Calculated properties

Task: estimate the RPBE//rev-vdW-DF2 result for CH3 adsorbed on Al-terminated θ-CuAl2(001) precovered with 1.1 iPr-amd per nm² (1.83 nm² cell, iPr-amd: N,N'-diisopropylacetamidinate) (remark: the same calculation in rev-vdW-DF2 missed its lab check on clean surfaces).
Answer: adsorbate binding energy (negative = attractive) -1.95 eV

Task: estimate the r2SCAN-D4//ωB97X-D3(BJ) result for the gas-phase ligand exchange Mo(CH3)Cl3 + Al(CH3)3 → Mo(CH3)2Cl2 + Al(CH3)2Cl (remark: not checked against measurements).
Answer: ΔH$_r$(T = 298 K) -41.5 kJ/mol

Q: What does r2SCAN on r2SCAN+rVV10 geometries give for the reaction Ge-Se + HCl → Ge-Cl + H-Se of one molecule with one Ge-Se bond in amorphous GeSe (at the bond with the lowest transition state found) (remark: barely checked against measurements; a learned potential made the glass; probably about 0.2 eV too low, to judge by coupled cluster on molecules; the molecule may have easier ways to react; the attacked bond doesn't fully break)?
A: The E$_{TS}$ − E(lowest state of the molecule beside the bond) is 0.82 eV.

Q: What does r2SCAN on r2SCAN+rVV10 geometries give for the adsorbed product of the step O-In(NMe2)2* + H2O → O-In(NMe2)(OH)* + HNMe2 (earlier: In(NMe2)3 monomer binds at O-H and loses NMe2 as HNMe2) on hydroxylated wurtzite ZnO(0001) (5.6 bridging OH/nm²) (surface coverage 0.92 nm⁻²) (remark: the slab has an unscreened polarization field; the product may have lower forms)?
A: The ΔE$_{vac}$ relative to the adsorbate-free surface is 1.45 eV.

Task: estimate the DD-PBE0 on HSE06 geometries result for a N vacancy defect paired with Cd incorporated on the Ga sublattice in wurtzite GaN [P6$_3$mc, #186] (charge +1, spin 1/2, about Cs symmetry, nucleus: Ga with 4 N at 1.93 to 1.98 Å, 5.45 Å from the atom with the most spin, mean of 2 alike) (remark: this charge is never the stable one; rough, as it's sensitive to the k-mesh; the isotropic part lacks core polarization).
Answer: ⁶⁹Ga isotropic hyperfine coupling 18.9 MHz and ⁶⁹Ga anisotropic hyperfine parameter b (A∥ = a + 2b) 1.78 MHz

Q: What does PBEsol give for the band of the Ge-S stretch of S bonded to Ge and Mo (one mode per cell) at the reacting site after the step S-H* + MoO2Cl2 → S-MoO2Cl* + HCl on Ge(100)-(2×1), with one SH and one H on each dimer, and every SH on the same side of the row (1.3 nm² cell) (remark: not checked against measurements; the product may have lower forms; rough, from few k-points)?
A: The total in-plane IR intensity per cell (both components added) is 28 km/mol.

Task: estimate the r2SCAN+rVV10 result for a gain peak (mostly the O-H stretch of OH bonded to Si) in the infrared difference spectrum (after less before, reacting groups only, field normal to the surface, 20 cm-1 line width) of the step O-HfBr3* + H → O-HfBr2* + HBr (earlier: HfBr4 binds at O-H and loses Br as HBr) on α-cristobalite SiO$_2$(101) with a single-silanol density of 4.9 nm⁻² (computational cell 1.6 nm² in area) (remark: such values missed their lab check in r2SCAN+rVV10; the product may have lower forms).
Answer: vibrational frequency in the harmonic approximation 3817 cm-1

Task: estimate the r2SCAN result for an In atom (with a share of the trapped electrons; neighbours O at 2.11, 2.13, 2.38 and 2.56 Å; nearest metal In at 2.81 Å; 1.45 Å from the defect) at an O vacancy with one H 2.2 Å away (charge -1; as H on metal; the missing O was bonded to 2 In and 1 Ga; the metals nearest to the vacant site are In at 1.4 Å, In at 1.9 Å, Ga at 2.9 Å, Zn at 3.0 Å and Ga at 3.1 Å) in a-InGaZnO$_4$ (low density, 5.53 g/cc) (remark: not checked against measurements; a learned potential made the glass; it may ionize in a larger cell; metals trap two of the electrons, and in HSE06 such forms are almost never as stable as charge +1; without the cell's charged background, about 0.2 eV higher per unit of positive charge; with the core hole its sign may differ).
Answer: initial-state In 1s binding energy relative to the average for indium in the defect-free film -0.03 eV and In 1s BE shift (initial state only, same atom, defective minus pristine) 0.15 eV

Q: What does PBEsol on r2SCAN geometries give for an In atom dissolved interstitially in amorphous W$_2$C (relaxed from the largest voids, site-averaged) (remark: the same calculation in r2SCAN missed its lab check; a learned potential made the glass; single hops understate the barrier to diffusion)?
A: The min E$_m$ (single hop) is 2.71 eV.

Q: What does LAK ΔSCF on r2SCAN geometries give for a Ta atom (bonded to 5 N at 2.18 to 2.72 Å and 1 Ta at 2.98 Å; 2.4 Å into the electrode from the electrode's outer plane) in a stack of metal-insulator-metal stack (amorphous Al$_2$O$_3$, TaN(001) electrodes) (remark: atoms' shifts narrowly missed their lab check; one small model of the interface; the stack has a lower, rebuilt form)?
A: The ΔBE (Ta 4f, Fermi-referenced solid minus vacuum-referenced TaF$_5$ gas) is -12.39 eV and the Ta 4f core-level shift (CLS) with respect to the mean line inside the electrode is -0.71 eV.

Q: What does HSE06 ΔSCF on r2SCAN+rVV10 geometries give for a C atom (bonded to 2 H, N and C) of intact adsorbed HNEtMe on hydroxylated ($\bar{1}$11) surface of monoclinic HfO$_2$ with 2.3 terminal and 2.3 bridging OH groups per nm² (surface coverage 0.76 nm⁻²) (remark: not checked against measurements)?
A: The core-level C 1s binding-energy shift (relative to C bonded to 2 H, N and C in gaseous HNEtMe) is -0.41 eV.

Task: estimate the HSE06 result for Ir incorporated on the Dy sublattice in cubic Dy$_2$O$_3$ (at the 8a Wyckoff position with 6 O nearest neighbours, average distance 2.28 Å) (remark: this charge state isn't settled).
Answer: shortest Ir–O separation, defect charge 0 2.13 angstrom, magnitude of the Ir displacement from its lattice site for defect charge 0 0.00 angstrom, shortest Ir–O separation, defect charge -3 1.98 angstrom, magnitude of the Ir displacement from its lattice site for defect charge -3 1.32 angstrom, shortest Ir–O separation, defect charge -4 2.04 angstrom and magnitude of the Ir displacement from its lattice site for defect charge -4 1.44 angstrom

Q: What does RPBE give for a single Sb adatom at a close-packed step on vicinal V(110) (remark: the same calculation in r2SCAN+rVV10 missed its lab check on barriers)?
A: The energy barrier for adatom hops across the upper terrace is 0.155 eV, the hopping activation energy along the base of the step is 0.366 eV, the E$_a$ for step descent by exchange (initial state at the upper step edge) is 0.279 eV and the E$_{ES}$ (exchange), descent saddle relative to terrace saddle is 0.145 eV.

Task: estimate the r2SCAN result for a Ga atom (bonded to 4 O; to 5 O without the defect; 2.77 Å from the defect) at an O vacancy with one H 4.1 Å away (charge -1; as H on metal; the missing O was bonded to 2 Ga and 1 Zn; the metals nearest to the vacant site are Zn at 1.3 Å, Ga at 1.4 Å, Ga at 2.5 Å, Ga at 3.3 Å and Ga at 3.7 Å) in Ga-Zn-O in the amorphous phase (Ga:Zn at. ratio 2:1) (remark: not checked against measurements; a learned potential made the glass; metals trap two of the electrons; includes a lasting rearrangement of the glass; without the cell's charged background, about 0.2 eV higher per unit of positive charge; with the core hole its sign may differ).
Answer: initial-state Ga 1s binding energy relative to the average for gallium in the defect-free film -0.10 eV and Ga 1s BE shift (initial state only, same atom, defective minus pristine) 0.00 eV

Q: What does r2SCAN give for an O atom (bonded to 4 In; 3.02 Å from the defect) at interstitial H (charge -1; as a hydroxyl; nearest metals In at 2.6 Å, In at 2.6 Å, In at 2.7 Å, In at 2.8 Å and In at 3.1 Å) in amorphous In-Ga-Zn oxide (In:Ga:Zn = 10:1:1) (remark: not checked against measurements; a learned potential made the glass; it may ionize in a larger cell; metals trap two of the electrons, and in HSE06 such forms are almost never as stable as charge +1; without the cell's charged background, about 0.2 eV higher per unit of positive charge; with the core hole its sign may differ)?
A: The initial-state O 1s binding energy relative to the average for oxygen in the defect-free film is 0.14 eV and the O 1s BE shift (initial state only, same atom, defective minus pristine) is 0.13 eV.

Task: estimate the ωB97M-V/C-PCM//B3LYP-D4 result for the aqueous cleavage of the Si-B bond of Si(OH)3-BH3⁻ (a cluster model of boron-doped silicon) by F⁻ (explicit solvation by 3 further H2O, 1 mol dm⁻³ etchant, direct mechanism involving no adduct, as an alternative to the lowest route found) (remark: this method missed its lab check; continuum solvation is poor at so high a charge).
Answer: activation free energy at 25 °C (largest rise from the reactants or any earlier minimum) 153.9 kJ/mol

Q: What does r2SCAN+rVV10 on rev-vdW-DF2 geometries give for an ordered monolayer of the carboxylic acid C13H23F3O2 (R-COOH → RCOO* + ½ H2, R = 12,12,12-trifluorododecyl) on clean Ag(111) (packing density 4.63 molecules/nm², 1 per supercell) (remark: not checked against measurements)?
A: The ΔE$_{rxn}$ per molecule (vs uncoated surface + gas, negative if favourable) is -1.47 eV and the work function of the bare surface is 4.53 eV.

Task: estimate the r2SCAN on r2SCAN+rVV10 geometries result for a surface Si atom (bonded to O and Ge, and to 2 F of the adsorbate; 0.4 Å below the adsorbate-free surface's top heavy atom) beside reacted F2 (split into 2 × F (on Si)) on Si$_{0.5}$Ge$_{0.5}$(100) surface with OH bound to the Si atom and H to the Ge atom of each dimer, on alternating sides of the row (surface coverage 0.82 nm⁻²) (remark: one random arrangement of the alloy; other products may be lower).
Answer: ground-state QTAIM charge of Si 2.53 e and Bader atomic charge q(Si) in the core-hole final state, hole charge counted 2.42 e

Q: What does r2SCAN give for interstitial C in V2N [P-31m] (another low site, C takes a site of N and pushes that atom out, C next to 6 V, host N displaced off the lattice sites, 0.02 Å from the nearest ideal N site)?
A: The closest C-V contact is 1.99 angstrom.

Task: estimate the rev-vdW-DF2 result for the band of the C-H stretch of CH3 bonded to N (the 3rd highest in wavenumber of 3 such; one mode per cell) at the reacting site after the step N-H* + Hf(NMe2)4 → N-Hf(NMe2)3* + HNMe2 on a-Si$_3$N$_4$ surface model with NH$_2$ and NH terminations (areal densities of 4.3 and 4.3 nm⁻², respectively) (computational cell 1.2 nm² in area) (remark: one small patch, and a learned potential made the glass; the product may have lower forms).
Answer: d$_{avg}$ of the bonds involved in the stretching mode 1.110 angstrom

Task: estimate the r2SCAN result for an O atom (bonded to 1 In and 3 Ga; 2.36 Å from the defect) at an O vacancy (charge 0; the missing O was bonded to 1 In, 1 Ga and 2 Zn; nearest metals Zn at 1.7 Å, In at 1.7 Å, Zn at 1.8 Å, Ga at 2.4 Å and Ga at 3.6 Å) in amorphous mixed oxide of indium, gallium and zinc in the atomic proportions 1:4:1 (remark: such values missed their lab check; a learned potential made the glass).
Answer: ¹⁷O NMR quadrupolar coupling parameter C_Q 4.08 MHz and η (EFG) 0.88

Q: What does rev-vdW-DF2//r2SCAN+rVV10 give for the reaction Al(acnac)* + 2 F* → Al vacancy + AlF2(acnac)(g) (acnac = 4-iminopent-2-en-2-olate) at a top Al atom (originally bonded to 6 F) on 6-coordinate surface site on α-AlF$_3$(01$\bar{1}$2) (periodic surface cell, 1.92 nm² in area) (remark: not checked against measurements)?
A: The etch product desorption energy is 4.68 eV.

Task: estimate the r2SCAN result for a near-interface Si dangling bond with three Si back-bonds at SiO$_2$/Si(001) (0.7 Å into the Si from interface 2, total charge 0, reaction: Si-H + H2O → Si-OH + H2) (remark: one path at one site in one model; only H's modes are counted; not checked against measurements).
Answer: ΔE$_{ZPE}$‡ (forward, H) -0.153 eV, change in forward barrier height due to zero-point energy, deuterated -0.108 eV, ZPE(transition state) − ZPE(final state) for hydrogen 0.007 eV, zero-point correction to the reverse barrier with deuterium 0.005 eV, reaction ZPE change, products minus reactants, with ¹H -0.160 eV and zero-point energy contribution to ΔE of reaction, with deuterium -0.113 eV

Task: estimate the r2SCAN result for a H interstitial paired with F incorporated on the O sublattice in α-quartz GeO$_2$ (net charge 0 e).
Answer: q$_{Bader}$(O) for one atom 3.3 Å from the defect center -1.26 e, mean Bader charge on 2 O atoms at 3.4 Å from the defect centre -1.25 e, q$_{Bader}$(Ge) for one atom 3.4 Å from the defect center 2.52 e, q$_{Bader}$(O) for one atom 3.6 Å from the defect center -1.25 e, q$_{Bader}$(Ge) for one atom 3.9 Å from the defect center 2.50 e and q$_{Bader}$(O) for one atom 3.9 Å from the defect center -1.26 e